Calculated properties

[HSE06 hybrid DFT] cubic MoAu3Te4 in #215, keeping the MoCu3Te4 lattice: mean density of states in a window of roughly ±0.2 eV centred on EF = 0.165 states/eV per atom, spin polarization P close to the Fermi level = 80.72 %, largest local magnetic moment (spin contribution) = 1.395 μ_B
[SCAN+rVV10] trigonal TaTi2Se4Te2 in #156: mean density of states in a window of roughly ±0.2 eV centred on EF = 0.708 states/eV per atom
[r2SCAN meta-GGA] hexagonal NbRh3 in #194: mean density of states in a window of roughly ±0.2 eV centred on EF = 0.621 states/eV per atom
[HSE06 hybrid DFT] orthorhombic Mo3Co3Ni2 in #25, keeping the Mo3Co3Pt2 lattice: mean density of states in a window of roughly ±0.2 eV centred on EF = 0.491 states/eV per atom, spin polarization P close to the Fermi level = 0.27 %, largest local magnetic moment (spin contribution) = 2.337 μ_B
[DFT-LDA] tetragonal FeRh4CuGa2 in #123: mean density of states in a window of roughly ±0.2 eV centred on EF = 0.533 states/eV per atom, spin polarization P close to the Fermi level = -5.19 %, largest local magnetic moment (spin contribution) = 3.115 μ_B
[revTPSS] hexagonal Au2In in #194: mean density of states in a window of roughly ±0.2 eV centred on EF = 0.249 states/eV per atom
[OFR2] NiGe in P213, +2% uniaxial strain along [111], other dimensions held (remark: doubtful: the average over energy may be far from the value at the Fermi level itself, and can even change the other way): mean density of states in a window of roughly ±0.2 eV centred on EF = 0.427 states/eV per atom
[PBEsol+SOC] tetragonal Co2NiGeSi2 in #123: mean density of states in a window of roughly ±0.2 eV centred on EF = 0.592 states/eV per atom, largest local magnetic moment (spin contribution) = 0.390 μ_B, largest magnitude of the atomic orbital moment μL = 0.016 μ_B
[DFT (PBEsol)] tetragonal Y2NiAl4Ge2 in #139, -1.2% biaxial strain parallel to (110) (remark: doubtful): mean density of states in a window of roughly ±0.2 eV centred on EF = 0.344 states/eV per atom
[DFT (PBEsol)] cubic TiCo in #221, uniaxial strain ε = -3.6% along [111]: mean density of states in a window of roughly ±0.2 eV centred on EF = 1.198 states/eV per atom, mean Fermi velocity ⟨vF⟩ = 3.201 10⁵ m/s, spin polarization P close to the Fermi level = 5.33 %, E_MAE (easy axis > 0) = 0.001 meV/atom, MCA energy density (+ easy axis, − easy plane) = 0.019 MJ/m³, M_orb for the most magnetic atomic species = 0.024 μ_B
[DFT (PBEsol)] cubic Hf3VN in #221, keeping the Hf3TaN lattice: mean density of states in a window of roughly ±0.2 eV centred on EF = 0.790 states/eV per atom, largest local magnetic moment (spin contribution) = 0.000 μ_B
[r2SCAN meta-GGA] trigonal CsNaCd2Sb2 in #164, uniaxial strain ε = +3% along [1-100]: mean density of states in a window of roughly ±0.2 eV centred on EF = 0.082 states/eV per atom, strain energy per atom = 3.941 meV/atom, σ (uniaxial, tension positive) = 1.300 GPa
[r2SCAN+rVV10] cubic Zn3MgO in #221: mean density of states in a window of roughly ±0.2 eV centred on EF = 0.298 states/eV per atom
[HSEsol] trigonal Pt2Ni3Pb4 in #156: mean density of states in a window of roughly ±0.2 eV centred on EF = 0.357 states/eV per atom
[r2SCAN meta-GGA] tetragonal V5CoSi2 in #115, uniaxial strain ε = +2.4% along [110]: mean density of states in a window of roughly ±0.2 eV centred on EF = 0.732 states/eV per atom, strain energy per atom = 6.766 meV/atom, σ (uniaxial, tension positive) = 7.371 GPa
[DFT (PBEsol)] tetragonal Li8Hg in #139 (remark: doubtful: the k-mesh, or the interpolation on it, may be too coarse): mean density of states in a window of roughly ±0.2 eV centred on EF = 0.410 states/eV per atom
[LAK] tetragonal CoCuAl in #107, [100] axis strained by +1.5%, remaining dimensions unchanged: mean density of states in a window of roughly ±0.2 eV centred on EF = 0.441 states/eV per atom, mean Fermi velocity ⟨vF⟩ = 4.339 10⁵ m/s
[r2SCAN meta-GGA] tetragonal Ta3NbRu4 in #139, uniaxial strain ε = +0.8% along [110]: mean density of states in a window of roughly ±0.2 eV centred on EF = 0.781 states/eV per atom, strain energy per atom = 1.116 meV/atom, σ (uniaxial, tension positive) = 2.767 GPa
[r2SCAN+rVV10] tetragonal SnInO4 in #119: mean density of states in a window of roughly ±0.2 eV centred on EF = 1.092 states/eV per atom
[DFT (PBEsol)] tetragonal RhAu8 in #139, uniaxial strain ε = -1.5% along [001]: mean density of states in a window of roughly ±0.2 eV centred on EF = 0.531 states/eV per atom, strain energy per atom = 0.344 meV/atom, σ (uniaxial, tension positive) = -0.469 GPa
[HSE06 hybrid DFT] tetragonal Nb2MoSi2 in #127: mean density of states in a window of roughly ±0.2 eV centred on EF = 0.433 states/eV per atom, isotropic shear modulus μ (Hill approximation) = 138.0 GPa, polycrystalline Young's modulus (Hill) = 344.0 GPa, C11 = 417.2 GPa, C12 = 144.6 GPa, C13 = 149.4 GPa
[vdW-DF-C09] monoclinic PtTaNbTe6 in #8, -3% biaxial strain parallel to (001): mean density of states in a window of roughly ±0.2 eV centred on EF = 0.211 states/eV per atom
[optB88-vdW] tetragonal LuFeSi in #129: mean density of states in a window of roughly ±0.2 eV centred on EF = 0.755 states/eV per atom
[DFT (PBEsol)] Nb6W in C2/m: mean density of states in a window of roughly ±0.2 eV centred on EF = 1.220 states/eV per atom
[HSE06 hybrid DFT] Cd3Be2Se3Te2 in R3m, at 4 GPa: mean density of states in a window of roughly ±0.2 eV centred on EF = 0.103 states/eV per atom
[DFT (PBEsol)] orthorhombic ScNb2In3 in #65: mean density of states in a window of roughly ±0.2 eV centred on EF = 0.530 states/eV per atom
[r2SCAN meta-GGA] Ca3Ag2Ga in P4/mmm, +2% biaxial strain in the (100) plane: mean density of states in a window of roughly ±0.2 eV centred on EF = 0.566 states/eV per atom, strain energy per atom = 5.245 meV/atom, mean in-plane stress (negative in compression) = 1.658 GPa
[DFT-LDA] monoclinic TaTi2S2Se4 in #8, -1.5% biaxial strain parallel to (001), zero out-of-plane strain: mean density of states in a window of roughly ±0.2 eV centred on EF = 0.440 states/eV per atom
[DFT (PBEsol)] orthorhombic Cu2Ir in #63: mean density of states in a window of roughly ±0.2 eV centred on EF = 0.877 states/eV per atom
[optB86b-vdW] rhombohedral Ti2V2C3 in #160, 12 GPa: mean density of states in a window of roughly ±0.2 eV centred on EF = 0.471 states/eV per atom
[r2SCAN meta-GGA] Fe2OsB3 in R32: mean density of states in a window of roughly ±0.2 eV centred on EF = 0.357 states/eV per atom, isotropic shear modulus μ (Hill approximation) = 188.7 GPa, polycrystalline Young's modulus (Hill) = 473.3 GPa, C11 = 515.1 GPa, C12 = 191.6 GPa, C13 = 200.7 GPa
[PBEsol+SOC] orthorhombic CuPtO3 in #65: mean density of states in a window of roughly ±0.2 eV centred on EF = 0.508 states/eV per atom